First-principles data

crystal  space group  case  functional  remark  result
Sr2Ca2BiSbO  I4mm, #107  at 300 K  r2SCAN+rVV10  -  lattice thermal conductivity κL 3.4 W m⁻¹ K⁻¹; isotopically pure lattice thermal conductivity 3.4 W m⁻¹ K⁻¹; phonon thermal conductivity for a grain size of 100 nm 2.2 W m⁻¹ K⁻¹; lattice thermal diffusivity 2.4 mm²/s; heat capacity at constant volume (Cv) 1.41 MJ/(m³ K); heat-capacity-weighted phonon–phonon linewidth in per cent of frequency 2.6
YCrIrO6  P-31c, #163  at 300 K  r2SCAN+U  -  a-axis phonon thermal conductivity κph 8.4 W m⁻¹ K⁻¹; lattice thermal conductivity κl in the b direction 8.4 W m⁻¹ K⁻¹; lattice thermal conductivity along the c axis 6.6 W m⁻¹ K⁻¹
Al2SbTe4  P4/nnc, #126  at 600 K  r2SCAN+rVV10  -  lattice thermal conductivity κL 0.91 W m⁻¹ K⁻¹; isotopically pure lattice thermal conductivity 0.92 W m⁻¹ K⁻¹; phonon thermal conductivity for a grain size of 100 nm 0.68 W m⁻¹ K⁻¹; lattice thermal diffusivity 0.73 mm²/s; heat capacity at constant volume (Cv) 1.25 MJ/(m³ K); heat-capacity-weighted phonon–phonon linewidth in per cent of frequency 2.9
BiMnO(AsO4)  P-1, #2  at 300 K  r2SCAN+U  -  lattice thermal conductivity κL 3.0 W m⁻¹ K⁻¹; isotopically pure lattice thermal conductivity 3.0 W m⁻¹ K⁻¹; phonon thermal conductivity for a grain size of 100 nm 2.1 W m⁻¹ K⁻¹; lattice thermal diffusivity 1.3 mm²/s; heat capacity at constant volume (Cv) 2.30 MJ/(m³ K); heat-capacity-weighted phonon–phonon linewidth in per cent of frequency 2.8
CuGa3As2Te2  P-4m2  at 300 K  r2SCAN+rVV10  -  a-axis phonon thermal conductivity κph 16 W m⁻¹ K⁻¹; lattice thermal conductivity κl in the b direction 16 W m⁻¹ K⁻¹; lattice thermal conductivity along the c axis 9.8 W m⁻¹ K⁻¹
BaMn2O4  P21/m, #11  at 300 K  r2SCAN+U  -  lattice thermal conductivity κL 5.9 W m⁻¹ K⁻¹; isotopically pure lattice thermal conductivity 5.9 W m⁻¹ K⁻¹; phonon thermal conductivity for a grain size of 100 nm 4.8 W m⁻¹ K⁻¹; lattice thermal diffusivity 2.5 mm²/s; heat capacity at constant volume (Cv) 2.37 MJ/(m³ K); heat-capacity-weighted phonon–phonon linewidth in per cent of frequency 2.7
CuNbO3F  P-1, #2  at 300 K  DFT-r2SCAN  -  lattice thermal conductivity κL 7.3 W m⁻¹ K⁻¹; isotopically pure lattice thermal conductivity 7.3 W m⁻¹ K⁻¹; phonon thermal conductivity for a grain size of 100 nm 5.1 W m⁻¹ K⁻¹; lattice thermal diffusivity 2.8 mm²/s; heat capacity at constant volume (Cv) 2.57 MJ/(m³ K); heat-capacity-weighted phonon–phonon linewidth in per cent of frequency 2.0
Mo2TeSeS2  P3m1, #156  at 300 K  r2SCAN+rVV10  metallic, and in good metals electrons carry most of the heat; the lattice part leaves out scattering by electrons, so may be too high  lattice thermal conductivity κL 35 W m⁻¹ K⁻¹; isotopically pure lattice thermal conductivity 40 W m⁻¹ K⁻¹; phonon thermal conductivity for a grain size of 100 nm 16 W m⁻¹ K⁻¹; lattice thermal diffusivity 19 mm²/s; heat capacity at constant volume (Cv) 1.81 MJ/(m³ K); heat-capacity-weighted phonon–phonon linewidth in per cent of frequency 0.32